{"formula": "(010)-oriented CrNiP surface", "sg": "Pnma", "case": "7.0 Å thick film", "xc": "PET-OMat-S (machine-learned potential)", "remark": "not the ground state", "surface energy [J/m²]": 1.82}